Q: What does r²SCAN give for CoPt₅Cu₄ [P4/mmm]?
A: The K_0 is 214 GPa.